Formula & Space group & Functional & E$_{form}$ [eV per atom] \\
\hline
CsSrFe4As4 & No. 123 & r²SCAN & -0.50 \\